Simulation summary

crystal	space group	theory	remark	highest zone-center phonon [cm-1]
orthorhombic Y₃IrO	Cmcm	SevenNet-l3i5 (machine-learned potential)	without LO-TO splitting	313
tetragonal SrNiGeN	P4/nmm	PET-OMat-S (machine-learned potential)	without LO-TO splitting	726
trigonal RbLiPdF₆	P312	PBEsol	without LO-TO splitting	598
TaRhNiCu	I-4m2	PBEsol	without LO-TO splitting	234
rhombohedral VMo₆	R3̄m	PBEsol	without LO-TO splitting	262
orthorhombic V₃Mo	Immm	MACE-MPA-0 (machine-learned potential)	without LO-TO splitting	278
tetragonal Zn₅SeTe₄	I4̄m2	Stillinger-Weber (force field)	without LO-TO splitting	304
tetragonal CaIrGa₃	I4mm	PET-MAD-S 1.6 (machine-learned potential)	without LO-TO splitting	236
AuSn2Sb	R-3m	PET-OMat-S (machine-learned potential)	without LO-TO splitting	108
orthorhombic Bi₂Sb₂S₃Se₃	Pmc2₁	rVV10	without LO-TO splitting	266
Sc2ZrCoCu2Al3	Amm2	PBEsol	without LO-TO splitting	361
tetragonal BaPd₂GeAs	I4/mmm	PET-OMAD-S (machine-learned potential)	without LO-TO splitting	209
monoclinic Fe₂IrRh₆	C2/m	MACE-MPA-0 (machine-learned potential)	without LO-TO splitting	216
InGaSTe	R3m	PET-MAD-S 1.6+D3(BJ) (machine-learned potential)	without LO-TO splitting	278
tetragonal BaNiGe	P4/nmm	PET-OMat-S (machine-learned potential)	without LO-TO splitting	242
orthorhombic CoPTe	Pca2₁	SevenNet-0 (machine-learned potential)	without LO-TO splitting	273